Calculated properties

We ran r2SCAN on Co4MoTa (C2/m) and found that its unit cell dimension a is 8.225 Å, its b-axis length is 4.749 Å and its c-axis length is 8.228 Å.
We ran r2SCAN on Co at the Cu position (Co_Cu) (site 2 of 3) in Cu7Ag (Fmmm) (substitution level 1/28) and found that its unit cell dimension a is 5.195 Å, its b-axis length is 7.223 Å, its c-axis length is 10.42 Å, its mean dopant–neighbour distance over the 12 closest atoms is 2.568 Å and its relative change in volume per atom is 0.105 %.
We ran HSE06 on S at the O position (S_O) in BiOsBa2O6 (R-3) (substitution level 1/18) (remark: not the ground state) and found that its unit cell dimension a is 6.079 Å, its c-axis length is 14.88 Å, its ⟨d_NN⟩ at the dopant site is 2.354 Å and its relative change in volume per atom is 3.489 %.
When As at the O position (As_O) in iron(II,III) oxide (I41/amd) (substitution level 1/16) is calculated with r2SCAN, the unit cell dimension a is 6.030 Å, the c-axis length is 8.524 Å, the mean dopant–neighbour distance over the 4 closest atoms is 2.335 Å and the relative change in volume per atom is 2.678 %.
We ran PBEsol on W at the Ir position (W_Ir) in Cu3Au-type Ir3Ti (W doping level: 8.33%) and found that its unit cell dimension a is 3.851 Å, its mean dopant–neighbour distance over the 12 closest atoms is 2.746 Å and its relative change in volume per atom is 1.408 %.
When Ba2Sr2Zn (I4/mmm) is calculated with r2SCAN, the unit cell dimension a is 4.195 Å, the c-axis length is 27.77 Å, the density ρ is 3.502 g/cm^3, the average nearest-neighbour interatomic distance is 3.791 Å and the shortest nearest-neighbor distance is 3.522 Å.
We ran r2SCAN on Sb substituting for Te in HgZnTe2 (I-42d) (1 in 16) and found that its unit cell dimension a is 6.321 Å, its c-axis length is 12.68 Å, its mean dopant–neighbour distance over the 4 closest atoms is 2.664 Å and its relative change in volume per atom is -0.297 %.
We ran HSE06 on LiCs2Sb (Cmcm) and found that its unit cell dimension a is 11.72 Å, its b-axis length is 8.854 Å, its c-axis length is 6.785 Å, its density ρ is 3.722 g/cm^3, its average nearest-neighbour interatomic distance is 3.296 Å and its shortest nearest-neighbor distance is 2.686 Å.
We ran r2SCAN on Si7C (Cm) and found that its unit cell dimension a is 13.64 Å, its b-axis length is 3.630 Å, its c-axis length is 12.61 Å and its lattice angle β of the conventional cell is 117.3 deg.
We ran r2SCAN on Mn at the B position (Mn_B) in chalcopyrite CuBSe2 (substitution level 1/10) and found that its unit cell dimension a is 5.308 Å, its c-axis length is 9.884 Å, its mean dopant–neighbour distance over the 4 closest atoms is 2.413 Å and its relative change in volume per atom is 3.021 %.
When Ti4CSb2 (I4/mmm) is calculated with r2SCAN, the unit cell dimension a is 4.142 Å, the c-axis length is 14.12 Å, the density ρ is 6.130 g/cm^3, the average nearest-neighbour interatomic distance is 2.304 Å and the shortest nearest-neighbor distance is 2.071 Å.
We ran r2SCAN on AuLaBaTe3 (Cmcm) and found that its unit cell dimension a is 4.588 Å, its b-axis length is 15.20 Å and its c-axis length is 11.87 Å.